DFT results

WNb (No. 38) by DFT (PBEsol) => heat of formation -0.1 eV per atom
SnAg4La (No. 216), Pb substituting for Sn, 25% Pb-doped by DFT (r2SCAN) => average DOS within approximately ±0.4 eV of the Fermi level 0.472 states/eV per atom
SnPb7S8 (No. 123), P substituting for S (site 3 of 4), 1 of 16 replaced by SG4 (remark: doubtful) => substitution energy E_sub 1.5 eV
Cr4Mo3V2 (No. 164) by PET-OMat-S (machine-learned potential) => B_0 229 GPa
Ni5HfSc4 (No. 123), neutral antisite Sc on the Hf sublattice, 40-site supercell by DFT (PBEsol) => average DOS within approximately ±0.4 eV of the Fermi level 0.730 states/eV per atom
NiPt2 (No. 139) by DFT (PBEsol) => average DOS within approximately ±0.2 eV of the Fermi level 1.506 states/eV per atom, Fermi-surface average of v_F 3.478 10⁵ m/s, spin polarization ratio near the Fermi energy -36.61 %, max. atomic spin moment m_s 0.796 Bohr magnetons
AlMoTi2(110) (No. 123), 11.4 Å thin film by r²SCAN+SOC => surface energy γ 2.3 J/m^2
Hf4PdCu (P4/mmm), neutral H interstitial, 54-atom cell by AM05 => average DOS within approximately ±0.4 eV of the Fermi level 0.647 states/eV per atom
CaSb (No. 160) by PET-OMAD-S (machine-learned potential) => volume 32 Å^3/atom
V2Gd5O12 (No. 5), neutral O-site vacancy (site 6 of 6), 38-site supercell by DFT (PBEsol) => total magnetization of the cell 74 Bohr magnetons, max. atomic spin moment m_s 6.862 Bohr magnetons
ordered In0.25Ga0.75As0.625Sb0.375 (No. 156), Se substituting for Sb (next to 1 Ga and 3 In), 1 of 9 replaced by r²SCAN+D3(BJ)-ATM => computed E_gap (HOMO-LUMO) 0.000 eV
FeMn2B2 (No. 127) by PBEsol+SOC => net magnetic moment μ 0.9 μ_B/atom
RhIrBaSi2 (No. 119) by vdW-DF-cx => average DOS within approximately ±0.4 eV of the Fermi level 0.314 states/eV per atom
SnAu(001) (No. 62), 11.1 Å thin film by TASK => average DOS within approximately ±0.4 eV of the Fermi level 0.410 states/eV per atom
SnGaAuZr (No. 47), neutral antisite Au on the Zr sublattice, relative to the pure elements, supercell of 32 atoms by DFT (PBEsol) => defect formation enthalpy ΔH_f 2.5 eV
Al5Ni2 (No. 15) by HSE03 => computed band gap E_g 0.0 eV
Al3AuSc2 (No. 166), neutral C interstitial, 24-site supercell by DFT (PBEsol) => average DOS within approximately ±0.4 eV of the Fermi level 0.594 states/eV per atom
NiTaO4 (I41md) by SOGGA (remark: doubtful: it includes the strain energy of another functional's geometry) => heat of formation -1.9 eV per atom
VGeO4(110) (No. 109), 6.6 Å thin film by DFT (PBEsol) => surface energy γ 0.9 J/m^2
ordered Ga0.375Al0.625P0.75As0.25 (No. 6), neutral antisite As on the P sublattice (site 1 of 6), relative to the pure elements, supercell of 32 atoms by DFT (r2SCAN) => defect formation enthalpy ΔH_f 0.2 eV
NiCsC2N2Br (No. 139), neutral antisite Ni on the Br sublattice, 28-site supercell by DFT (r2SCAN) => total magnetization of the cell 5 Bohr magnetons, max. atomic spin moment m_s 1.629 Bohr magnetons
VMoSe2Te2 (No. 156) by v2-sregTM => average DOS within approximately ±0.4 eV of the Fermi level 0.242 states/eV per atom, spin polarization ratio near the Fermi energy -27.76 %, max. atomic spin moment m_s 0.890 Bohr magnetons
SnZnRh4Sc2(10-10) (No. 166), 6.4 Å thin film by r²SCAN+rVV10 => average DOS within approximately ±0.2 eV of the Fermi level 0.452 states/eV per atom
Ni7PtGe8 (No. 8), Fe substituting for Ni (site 4 of 5), 1 of 14 replaced by r²SCAN+rVV10 => average DOS within approximately ±0.4 eV of the Fermi level 0.303 states/eV per atom